First-principles data

Fe4Si3Ti [#123], at 300 K by r²SCAN => cubic-to-harmonic force ratio in percent at classical thermal displacements 10, percent of heat-carrying phonon scattering due to four-phonon processes 7, coherences' conductivity κC as a percentage of total lattice thermal conductivity 1